## Ba2AgInO4 [#127]
r2SCAN meta-GGA results
E_form: -2.06 eV/atom

## RbTe [#194]
r²SCAN+rVV10 results
E_form: -0.97 eV/atom